First-principles data

When LaLiCdAs2 (space group P3m1, #156) is calculated with r2SCAN, the C33 is 108.0 GPa, the C44 is 38.18 GPa, the VRH Poisson's ratio is 0.237, the v_L (polycrystal) is 4.445 km s⁻¹, the transverse acoustic velocity v_T in polycrystalline form is 2.609 km s⁻¹ and the Debye temperature from elastic constants is 298.3 K.